- As2In7P5 in I-4m2, +4.5% biaxial (100) strain at constant perpendicular cell length: GFN1-xTB (tight binding) total energy per atom referenced to zero strain 43.76 meV atom⁻¹, average in-plane stress (σ_xx + σ_yy)/2 (tensile > 0) 5.229 GPa
- BMo2 in I4/mcm, at the lattice parameters of Mn2B: DFT (PBEsol) density of electronic states g(E) within roughly 0.2 eV on either side of the Fermi level 0.479 states/eV per atom
- Al2O6PbSn in P4/mmm: AM05 mean atomic volume 10 Å³ per atom
- TiNb2 in P63/mmc: r2SCAN meta-GGA density of electronic states g(E) within roughly 0.4 eV on either side of the Fermi level 1.429 states/eV per atom
- AlAs5B2Ga2 in R3m, R3m configuration, 40% heteroatomic pairs: r2SCAN meta-GGA mean atomic volume 19 Å³ per atom
- HgMg3Se8Zn4 in P3m1: DFT-LDA theoretical E_g 0.4 eV
- B2Ge2H12N2 in P21/c: G0W0+BSE E_B of the lowest-lying direct exciton 0.905 eV, refractive index at λ = 589 nm from the Bethe–Salpeter equation 1.782
- Cl2Ga in Cm: r2SCAN+rVV10 (remark: doubtful: two programs disagree under rev-vdW-DF2) m_e* 1.37 m₀
- Ba3F8O6PbW2 in P1: HSE06 hybrid DFT theoretical E_g 4.9 eV
- C2GaInSc4 in R-3m: PET-MAD-S 1.6 (machine-learned potential) (remark: without LO-TO splitting) highest phonon wavenumber at q = 0 (without LO–TO splitting) 528 cm^-1
- ScAl3N4 in Amm2, C2 order: RPA@r2SCAN ΔE_f -1.5 eV/atom
- Ag3LiSc4 in P4/mmm: r2SCAN meta-GGA bulk modulus B 66 GPa